4H-carborundum (P6$_{3}$mc, No. 186), calcium-for-silicon substitution (CaSi), 4H polytype, charge -1, spin 1/2, on the quasi-cubic site of Si, about Cs symmetry, nucleus: C with 4 Si at 1.87 to 1.90 Å, 2.73 Å from the atom with the most spin, mean of 2 alike / DD-PBE0 on HSE06 geometries / isotropic ¹³C hyperfine coupling a 13.8 MHz / axial ¹³C hyperfine coupling b (A∥ = a + 2b) 6.40 MHz / net spin on the atom (in its Voronoi cell) 0.055 electrons
clean rutile SnO$_{2}$(110), N atom (in C9H17HfN2; bonded to 2 C and Hf; N-C 1.41 to 1.44 Å, N-Hf 2.12 Å) of reacted HfCp(NMe2)3 (split into C9H17HfN2 (on O) and C2H6N (on Sn)), coverage 0.78 per nm² / r²SCAN ΔSCF on r²SCAN+rVV10 geometries (remark: its lab check passed, but had no case like this; other products may be lower) / core-level N 1s binding energy (from the vacuum level of the adsorbate-free surface, calibrated to one measured line) 403.93 eV